r²SCAN-D4//ωB97X-D3(BJ) predicts that the vapor-phase conversion of MoO2Br2 and GeH4 into MoH(O)2Br and GeH3Br by exchange of ligands (remark: not checked against measurements) has an activation enthalpy ΔH‡ at 298 K for the singlet pathway from isolated reactants of 119.9 kJ mol⁻¹.

PBEsol on rescaled r²SCAN geometries gives a free-standing 0.65 nm thick (110) film of Ru2Al3 [I4/mmm] (3 atomic layers) (remark: not checked against measurements) an excess energy with respect to bulk at 0 K of 0.584 eV per atom and a surface excess energy based on nominal area at 0 K of 2.26 J/m2.

DFT-HSE06 gives interstitial H in MgO [Fm-3m] (net spin 0 μB at charge +1 and 1 μB at charge 0) (remark: one charge is never the lowest (negative U); other motions may carry the capture; one vibration describes it poorly; from an extrapolated curve; such barriers missed their lab check, and real ones can be far lower) a hole capture barrier from Marcus theory (initial charge state 0) of 0.40 eV.

DFT-r2SCAN gives a dangling bond on a Ge atom back-bonded to two Ge and one Si, near the interface between SiO2 and unstrained Si0.25Ge0.75(001) (0.5 Å into the Si0.25Ge0.75 from interface 2, total charge +1, reaction: Ge-H → bare Ge + H in a nearby bond) (remark: one path at one site in one model; the products have a lower arrangement; the same calculation in HSE06 missed its lab check) a ΔEFS vs. neutral passivated site and a hole at the Si0.25Ge0.75 valence band maximum of 2.07 eV.

DD-r²SCAN gives Cu_Zr in monoclinic zirconia (spin magnetic moments of 2 and 1 μB in charge states +1 and 0, respectively) (remark: the same atoms are lower as another defect; such values missed their lab check) a vertical transition energy for radiative electron capture, initial charge state +1 of 4.00 eV.

ωB97M-V//ωB97X-D3(BJ) predicts that the product complex of the gas-phase ligand exchange Sn(C2H5)Cl3 + Zn(C2H5)2 → Sn(C2H5)2Cl2 + Zn(C2H5)Cl (singlet) (remark: not checked against measurements) has an enthalpy at 298 K with respect to the infinitely separated reactants of -132.7 kJ mol⁻¹.

DFT-PBEsol predicts that an aluminum adatom on tungsten (211) has a ΔE for adatom–surface atom exchange of 0.828 eV.

harmonic transition-state theory on rev-vdW-DF2 gives the reaction Al(N(CH3)2)2* + CuI* → Al(N(CH3)2)2I* + Cu* on Al/Cu-terminated θ-CuAl2(101) (remark: this method missed its lab check on barriers; the surface itself rearranges) a log10 of the forward rate constant in site⁻¹ s⁻¹ at 200 °C and unit coverages of 10.5, a log10 of the forward rate constant in site⁻¹ s⁻¹ at 300 °C and unit coverages of 10.8, a log10 of the forward rate constant in site⁻¹ s⁻¹ at 400 °C and unit coverages of 11.1 and a log10 of the backward rate constant in site⁻¹ s⁻¹ at 300 °C and unit coverages of 9.1.